Simulation summary

interstitial hydrogen near the interface between amorphous Al$_2$O$_3$ and bixbyite In$_2$O$_3$(001), 2.6 Å inside c-In$_2$O$_3$ (bixbyite) from interface #2, 1 O neighbours at charge +1, 1 In neighbours at charge -1 | HISS (remark: one site in one model; shallow levels aren't counted) | stable charge state across the band gap of bixbyite In$_2$O$_3$: 1 e